DFT results

VWS₃Se (space group P3m1), +1% biaxial strain in the (0001) plane by rVV10 → electronic DOS in a window of about ±0.2 eV centered on the Fermi energy 0.340 states/eV per atom, spin polarization near the Fermi level -66.25 %, maximum local spin moment 0.783 Bohr magnetons, total energy per atom referenced to zero strain 2.690 meV per atom, mean in-plane stress (negative in compression) 2.203 GPa
AuRhRu₂Ba₂B₄ (space group C222) by vdW-DF3-opt2 → electronic DOS in a window of about ±0.2 eV centered on the Fermi energy 0.208 states/eV per atom
NbS (space group P6̄m2) by WC+SOC → electronic DOS in a window of about ±0.2 eV centered on the Fermi energy 0.636 states/eV per atom, mean Fermi velocity ⟨v_F⟩ 5.549 10⁵ m/s
AlV (space group Cmcm) by HSE → electronic DOS in a window of about ±0.2 eV centered on the Fermi energy 0.310 states/eV per atom, mean Fermi velocity ⟨v_F⟩ 4.614 10⁵ m/s